Computed values

Within GGA-PBEsol, the wurtzite polymorph of AlN ((0001) film, 0% epitaxial strain) (remark: not checked against measurements) is found to have a static relative permittivity εr normal to c at constant strain of 8.24 and an εzz (static, z ∥ c) at constant strain of 9.80.

wurtzite AlN co-doped with Ca (16.7% of cation sites) and Ta (8.33% of cation sites) (relaxed lattice parameters and positions (zero stress), one Al36Ca8Ta4N48 SQS, no configurational averaging) was studied in LDA, where its static relative permittivity εr normal to c at constant strain equals 9.85 and its εzz (static, z ∥ c) at constant strain equals 11.71.

wurtzite Ga0.75Sc0.25N containing 8.33 at.% gadolinium relative to total cations (relaxed lattice parameters and positions (zero stress), one Ga32Sc12Gd4N48 SQS, no configurational averaging) was studied in LDA (remark: not checked against measurements), where its static relative permittivity εr normal to c at constant strain equals 11.33 and its εzz (static, z ∥ c) at constant strain equals 14.50.

Within LDA, wurtzite-structure AlN with 18.8% cation-site occupancy by germanium and 6.25% charge-compensating metal-site vacancies (relaxed lattice parameters and positions (zero stress), one Al36Ge9N48 SQS, no configurational averaging) is found to have a static relative permittivity εr normal to c at constant strain of 8.55 and an εzz (static, z ∥ c) at constant strain of 10.69.

wurtzite AlN containing 16.7 at.% gadolinium relative to total cations ((0001) film, -3% biaxial strain, one Al40Gd8N48 SQS) was studied in LDA (remark: not checked against measurements), where its static relative permittivity εr normal to c at constant strain equals 9.63 and its εzz (static, z ∥ c) at constant strain equals 11.18.

wz-Al0.75Sc0.25N containing substitutional C and O at anion-site fractions of 4.17% and 4.17%, respectively (relaxed lattice parameters and positions (zero stress), one Al36Sc12C2N44O2 SQS, no configurational averaging) was studied in r²SCAN, where its static relative permittivity εr normal to c at constant strain equals 9.16 and its εzz (static, z ∥ c) at constant strain equals 14.13.

Within LDA, wurtzite AlN with Li on 8.33% of the cation sites and Hf on 16.7% of the cation sites (stress-free, one quasi-random Al36Hf8Li4N48 cell) is found to have a static relative permittivity εr normal to c at constant strain of 9.55 and an εzz (static, z ∥ c) at constant strain of 12.43.

Within r2SCAN+rVV10, wurtzite AlN with Ca on 8.33% of the cation sites and Ta on 4.17% of the cation sites (stress-free, one quasi-random Al42Ca4Ta2N48 cell) is found to have a static relative permittivity εr normal to c at constant strain of 8.52 and an εzz (static, z ∥ c) at constant strain of 10.22.

AlN (wurtzite, overall cation-site occupancy: Mg 25%, Zr 25%, dopants in full columns along c) (no applied stress or strain, modeled with an Al24Mg12Zr12N48 cell) was studied in LDA, where its static relative permittivity εr normal to c at constant strain equals 10.14 and its εzz (static, z ∥ c) at constant strain equals 17.84.

Within r2SCAN+rVV10, wurtzite AlN containing 16.7 at.% boron relative to total cations ((0001) film, -2% biaxial strain, one Al40B8N48 SQS) (remark: not checked against measurements) is found to have a static relative permittivity εr normal to c at constant strain of 8.11 and an εzz (static, z ∥ c) at constant strain of 12.05.

Within r²SCAN, wurtzite Ga0.75Sc0.25N containing 2.08 at.% lutetium relative to total cations (relaxed lattice parameters and positions (zero stress), one Ga35Sc12LuN48 SQS, no configurational averaging) (remark: not checked against measurements) is found to have a static relative permittivity εr normal to c at constant strain of 10.53 and an εzz (static, z ∥ c) at constant strain of 12.73.

wurtzite GaN containing 8.33 at.% lutetium relative to total cations ((0001) film, +1% biaxial strain, one Ga44Lu4N48 SQS) was studied in LDA (remark: not checked against measurements), where its static relative permittivity εr normal to c at constant strain equals 10.29 and its εzz (static, z ∥ c) at constant strain equals 11.56.

Within r²SCAN, wurtzite AlN with Zn on 8.33% of the cation sites and Ta on 4.17% of the cation sites (stress-free, one quasi-random Al42Zn4Ta2N48 cell) is found to have a static relative permittivity εr normal to c at constant strain of 8.38 and an εzz (static, z ∥ c) at constant strain of 9.97.

wurtzite ZnO with Hf on 2.08% of the cation sites and compensating vacancies on 2.08% of the cation sites (stress-free, one quasi-random Zn46HfO48 cell) was studied in LDA (remark: not checked against measurements), where its static relative permittivity εr normal to c at constant strain equals 9.49 and its εzz (static, z ∥ c) at constant strain equals 10.72.

Within r²SCAN, wurtzite Al0.67Sc0.33N containing 16.7 at.% boron relative to total cations ((0001) film, -2% biaxial strain, one Al24Sc16B8N48 SQS) (remark: not checked against measurements) is found to have a static relative permittivity εr normal to c at constant strain of 11.04 and an εzz (static, z ∥ c) at constant strain of 15.66.

wurtzite GaN co-doped with Ca (8.33% of cation sites) and Zr (8.33% of cation sites) ((0001) film, -2% biaxial strain, one Ga40Ca4Zr4N48 SQS) was studied in r²SCAN (remark: not checked against measurements), where its static relative permittivity εr normal to c at constant strain equals 10.21 and its εzz (static, z ∥ c) at constant strain equals 12.30.